At the ωB97M-V/SMD//B3LYP-D4 level, the third transition state for Hf–O bond cleavage in Hf(OH)3-OHf(OH)3 (HfO2 cluster model) by HF in water (no further explicit waters, etchant at 1 mol/L, a path on which the metal first binds the new group; at this point: Hf-O breaks) shows a bond order (Wiberg) of the Hf–O linkage to the departing fragment of 0.04, an intrinsic atomic orbital (IAO) charge on the Hf center of 1.89 e and an IAO partial charge of the leaving oxygen atom of -0.84 e.